First-principles data

HSE predicts that the (110) facet of ScAlN2 (space group P4/mmm) (8.6 Å thick film) has an ionization energy of 4.25 eV. HSE06@PBE predicts that a nanosheet of HfZrSn2S8 (space group Pm) (2-layer stack) has an ionization energy of 7.16 eV.